Computed values

Compound & Symmetry & System & Method & Remark & Result \\
\hline
NbRhCu$_{4}$ & F$\bar{4}$3m & pressure: 6 GPa & DFT-LDA & - & volume 11.9 Å³/atom \\
LiAgGa2Se4 & I-42m & - & DFT (PBEsol) & - & mean electron mass 0.13 m_e \\
Tl$_{2}$NaInF$_{6}$ & I4/m & - & SevenNet-l3i5 (machine-learned potential) & - & energy of formation -2.38 eV/atom \\
W2S3Te & Pm & - & optPBE-vdW & - & volume 21.1 Å³/atom \\
CsPb$_{2}$F$_{5}$ & I4/mmm & -0.8% uniaxial strain parallel to [100] & r2SCAN meta-GGA & - & energy relative to the unstrained cell 0.291 meV/atom; uniaxial stress, positive in tension -0.599 GPa \\
LiAgGa$_{2}$S$_{4}$ & I$\bar{4}$ & - & r²SCAN+SOC & - & volume 20.8 Å³/atom \\
Zn$_{3}$In$_{2}$O$_{6}$ & R3m & - & r²SCAN+D3(BJ)-ATM & - & volume 12.6 Å³/atom \\
ScZrTi$_{2}$Sb$_{2}$ & I4mm & - & r2SCAN meta-GGA & without LO-TO splitting & top optical phonon 290 cm-1 \\